Simulation summary

We ran rigid-ion Morse (force field) on ilmenite-type CaSnO$_{3}$ (-2% uniaxial strain along [11-20]) and found that its lowest Γ-point phonon frequency excluding acoustic modes (imaginary reported as negative) is 176.1 cm-1.